1. Ru (ruthenium) (No. 194), Ag_Ru at the (10-11) CTB: RPBE on r2SCAN geometries (remark: not checked against measurements) segregation energy E_seg at the fault-plane site with the smaller atomic volume, negative if segregation is favourable -0.037 eV, segregation energy at the lowest-energy site near the fault (negative = bound) -0.200 eV
2. SiH3Cl(ads) → SiH3(ads) + Cl(ads) on Ti5Si3(0001) with mixed Si/Ti termination: harmonic transition-state theory on RPBE//rev-vdW-DF2 (remark: its magnetic state may differ from rev-vdW-DF2's; the program warned about an electronic state; an earlier saddle may be higher; it probably has a faster way to split; no saddle, and the path may rise further) base-10 logarithm of the forward reaction rate constant in s⁻¹ at 200 °C 12.6, base-10 logarithm of the forward reaction rate constant in s⁻¹ at 300 °C 12.7, base-10 logarithm of the forward reaction rate constant in s⁻¹ at 400 °C 12.7, 300 °C reverse rate constant per site at unit coverages, log10(k/s⁻¹) 1.3, log10 of the reactive sticking coefficient at 300 °C 0.0
3. amorphous InGaZnO4, Zn atom (bonded to 3 O; 3.86 Å from the defect) at an O vacancy holding one H (charge -1; as H on metal; the missing O was bonded to 3 In and 1 Zn; nearest metals Zn at 1.6 Å, In at 1.9 Å, In at 2.4 Å, In at 2.4 Å and Ga at 3.5 Å): HSE06 on r2SCAN geometries (remark: such values missed their lab check; a learned potential made the glass; metals trap two of the electrons, and in HSE06 such forms are almost never as stable as charge +1) ⁶⁷Zn quadrupole coupling C_Q (eQV_zz/h) 50.0 MHz
4. AlN (aluminum nitride), vacancy-magnesium pair (V_N–Mg_Al), charge 0, atom: Al with 3 N at 1.87 to 1.89 Å, 1.9 Å from the defect: r2SCAN ΔSCF (remark: such values missed their lab check, which had only other elements) Al 2p BE shift vs. pristine crystal 0.19 eV, initial-state component of the aluminum 2p XPS chemical shift, referenced to the defect-free host 0.61 eV, final-state contribution to the Al 2p core-level shift relative to the perfect crystal -0.42 eV
5. heavily doped SiGe (F-43m) with 3.12% substitution of Ge by C ([C] = 7.3×10²⁰ cm⁻³), ordered alloy, periodic array of neutral dopants, at the undoped r2SCAN lattice, no spin-orbit coupling: HSE06 on r2SCAN geometries (remark: not checked against measurements) number of free carriers per dopant atom in the host bands 0.00, theoretical intrinsic band gap of the host material 1.091 eV
6. SF6 adsorbed on Si(100)-(2×1), with one H on each dimer atom, coverage 0.85 per nm², reacted: split into SF4 (unbound) and 2 × F (on Si), 2 S-F bonds opened: RPBE-D3//r2SCAN+rVV10 (remark: not checked against measurements; other products may be lower) ΔE_ads, reactive, from the gas phase (exothermic < 0) -3.94 eV
7. 4H-SiC (P63mc) with As on 0.781% of the Si sites (3.8×10²⁰ cm⁻³), periodic array of neutral dopants, site beside 4 C (quasi-cubic), at the undoped r2SCAN lattice, site symmetry 3m: r²SCAN (remark: not checked against measurements; another form is close in energy, and other methods may prefer it) difference in Fermi level depth in the conduction band (with SOC minus without, undoped host, rigid bands, equal electron count) 0.000 eV
8. gas-phase reaction BMe2(NHMe) → BHMe2 + HN=CH2: transition-state theory on CCSD(T)//PBE0-D3(BJ) (remark: not checked against measurements) lg(k∞/s⁻¹) at T = 200 °C -15.6, lg(k∞/s⁻¹) at T = 300 °C -10.6, lg(k∞/s⁻¹) at T = 400 °C -7.0
9. BaAg2Ge2 (No. 139), r2SCAN structure: r2SCAN with spin–orbit coupling specific Sharvin conductance, (001) plane 0.577 ×10¹⁵ S/m², specific Sharvin conductance, (100) plane 0.441 ×10¹⁵ S/m², specific Sharvin conductance, (110) plane 0.432 ×10¹⁵ S/m², specific Sharvin conductance, (101) plane 0.465 ×10¹⁵ S/m², specific Sharvin conductance, (111) plane 0.448 ×10¹⁵ S/m²
10. bare GaAs(110), band of the Ga-Cl stretch of Cl bonded to Ga (one mode per cell) at the reacting site after the step HfCl4 → HfCl3* + Cl*, 1.4 nm² cell: r2SCAN+rVV10 (remark: the product may have lower forms) band position (harmonic approximation) 364 1/cm
11. NiAl (nickel monoaluminide) (No. 221), under a constant hydrostatic pressure of 4 GPa, in tension along [100], other stresses relaxed, stress and strain counted from the hydrostatic state: r²SCAN ε_trans along [010] at ε_axial = +30% -9.7 %, ε_trans along [010] at ε_axial = +32.5% -10.0 %, ε_trans along [010] at ε_axial = +35% -10.3 %, ε_trans along [010] at ε_axial = +37.5% -10.6 %
12. B-Ta2O5 (C2/c), Ir on Ta's site: r2SCAN with HSE06 band edges (remark: spin-orbit coupling matters here, and is left out; less sure for a partly filled d or f shell; the host's gap is unsure) ε(+3/+2) − Ev 0.73 eV, Ec − ε(+3/+2) 4.01 eV, ε(+2/+1) − Ev 1.00 eV, Ec − ε(+2/+1) 3.74 eV, ε(+1/0) − Ev 1.83 eV, donor ionization energy (+1/0) 2.91 eV